First-principles data

A C atom (in C5HF6O2; bonded to O and 2 C; one of 2 alike) of reacted hexafluoroacetylacetone (enol) (split into C5HF6O2 (on Y) and H (on O)) on fluorinated (111) surface of cubic bixbyite Y<sub>2</sub>O<sub>3</sub> with 3.1 bridging F atoms per nm² (coverage 0.52 × 10¹⁴ cm⁻²) was studied in HSE06 ΔSCF on r2SCAN+rVV10 geometries (remark: not checked against measurements; other products may be lower; less sure, as electrons probably drifted into a level that the hole pulls down), where its core-level C 1s binding-energy shift (relative to C bonded to O and 2 C in gaseous Hhfac, a mean over 2 such atoms) equals -1.82 eV.
Within HSE06 on r2SCAN geometries, the recoil ejection of HfF2 from the surface of monoclinic HfO<sub>2</sub>(001) fluorinated with 7.6 bridging F/nm² (outward normal recoil on the HfF<sub>2</sub> moiety as a whole, bridging ligands shared with neighbours included, surface coordination 4 Hf-O/2 F-Hf, Hf 1.13 Å down from the highest atom, 1.06 nm² surface cell, 0 K) (remark: not checked against measurements; may be of another electronic state than r2SCAN's) is found to have an energy to remove a neutral HfF<sub>2</sub> fragment to infinity without any relaxation of 17.38 eV.
O interstitial close to the Si(001)/HfO<sub>2</sub> interface (0.6 Å into the Si from interface 2, the lower (001) face of Si against HfO2, bonded to 2 Si at charge 0, bonded to 1 Hf + 1 Si at charge -2) was studied in hybrid DFT (HSE06) (remark: one site in one model; its rebonding leaves an atom further out short of a bond; the defect moves or rebonds away from this site; its depth differs with its charge), where its total spin magnetization in charge state -1 equals 1 Bohr magnetons, its minimum bond length at the O atom (O–Si bond), charge state -1 equals 1.620 Å, its IAO charge on the oxygen atom (q = -1) equals -0.87 e and its highest Hirshfeld atomic spin density, on Si, q = -1 equals 0.52 Bohr magnetons.
An O atom (bonded to 2 In and 2 Zn; 3.62 Å from the defect) at two interstitial H from a split H2 (charge 0; as one H on metal and a hydroxyl; the metals nearest to either H are Zn at 1.7 Å, Zn at 1.8 Å, In at 2.7 Å, Zn at 2.7 Å and Zn at 2.7 Å) in amorphous indium gallium zinc oxide with an atomic ratio of In:Ga:Zn = 5:1:6 was studied in DFT (r2SCAN) (remark: such values missed their lab check; a learned potential made the glass), where its ¹⁷O C_Q equals -1.97 MHz and its quadrupolar asymmetry parameter η<sub>Q</sub> equals 0.71.
Within ωB97M-V/C-PCM//B3LYP-D4, the aqueous cleavage of the Ti-O bond of Ti(OH)3-OTi(OH)3 (a cluster model of TiO2) by water (no further explicit waters, etchant at 1 mol/L, hydrolysis) (remark: this method missed its lab check; the metal has fewer neighbors than in many solids, so may react far more easily than its film; the metal may hold too few waters; ωB97M-V's barriers on metals are below measured ones; forms with a further bridge, which can be much lower, were left out) is found to have a Gibbs free energy barrier at 25 °C (largest rise from the reactants or any preceding minimum) of 44.8 kJ mol⁻¹ and a per-bond log10 TST rate (rate in s⁻¹) in water alone at T = 25 °C of 5.0.
Pd<sub>i</sub> diffusion in rhombohedral AlLaO<sub>3</sub> (R-3c) (path: the lowest for long-range travel, charge +2) was studied in DFT (PBEsol) (remark: rough, as the host's stress is far from linear; depends on the cell's size; not checked against measurements), where its lowest principal component of the activation elastic dipole tensor, transition state minus the orientation average of the ground state (positive if the crystal expands) equals -10.3 eV, its intermediate principal component of the activation elastic dipole, saddle point minus orientation-averaged ground state (positive if it expands the crystal) equals 2.5 eV and its max. principal value of the migration dipole tensor, transition state minus orientational average of the ground state (> 0 for expansion) equals 23.0 eV.
The reaction BH3 → BH2* + H* (dissociative adsorption) on bare Rh(111) surface (0.99 nm² surface cell) was studied in rev-vdW-DF2//r2SCAN+rVV10 (remark: not checked against measurements; its electronic state is in doubt; other bonds change too; r2SCAN+rVV10's magnetism here may be an artefact), where its energy of the product relative to the separated reactants equals -2.76 eV.
Within r2SCAN+rVV10, Sn(NMe2)4 adsorbed on θ-TaN(0001), with a full layer of NH in the places of the next N (coverage 1.12 per nm², intact) (remark: an idealized termination) is found to have a N-H(surf)···N hydrogen bond length (shortest, H···N) of 2.36 Å and a maximum adsorption-induced Sn–N bond length change of 0.021 Å.
Within DD-PBE0 on HSE06 geometries, a Pt-on-In substitution in zinc-blende InP (F-43m) (charge +1, spin 1, about Cs symmetry, nucleus: In with 4 P at 2.55 to 2.60 Å, 4.13 Å from the atom with the most spin, mean of 2 alike) (remark: the ground state is unsure; rough, as it's sensitive to the k-mesh; the isotropic part lacks core polarization) is found to have an indium-115 isotropic HFC constant of 53.7 MHz and a ¹¹⁵In dipolar hyperfine coupling T (A∥ = A<sub>iso</sub> + 2T) of 5.88 MHz.
Within DFT (r2SCAN), an O atom (bonded to 3 Ga; 3.60 Å from the defect) at interstitial H (charge -1; as a hydroxyl; nearest metals Ga at 2.3 Å, Ga at 2.5 Å, Ga at 2.7 Å, Ga at 2.8 Å and Ga at 3.0 Å) in amorphous Ga2O3 (remark: not checked against measurements; a learned potential made the glass; metals trap two of the electrons; includes a lasting rearrangement of the glass; without the cell's charged background, about 0.2 eV higher per unit of positive charge; with the core hole its sign may differ) is found to have an O 1s binding energy shift in the initial-state approximation, relative to the O mean in the pristine film of -0.07 eV and an O 1s BE shift (initial state only, same atom, defective minus pristine) of 0.04 eV.
Co (P6<sub>3</sub>/mmc) (shear plane (11-20), shear direction [0001], remaining stresses zero) was studied in DFT (PBEsol) (remark: this method missed its lab check; in PBEsol an instability sets in before the peak), where its theoretical shear strength at the first true-stress peak equals 11.7 GPa and its τ<sub>ideal</sub>/G equals 0.104.
Within DD-RSH-CAM, a Cl interstitial in O<sub>4</sub>SiZr (I4<sub>1</sub>/amd) (remark: a lower state may be missing; this method missed its lab check on levels) is found to have a ZPL energy for electron capture by the 0 charge state of 4.25 eV, a relaxation energy E<sub>rel</sub> (electron capture, initial charge 0) of 1.94 eV, a mean phonon energy ħω for electron capture at q = 0 of 62 meV, a Huang–Rhys factor (lower bound) for electron capture in the 0 charge state of 31.5, a classical NMP barrier (e⁻ capture, initial charge state 0) of 0.69 eV and a PL band maximum ħω_max for radiative capture of a CBM electron in charge state 0 of 2.31 eV.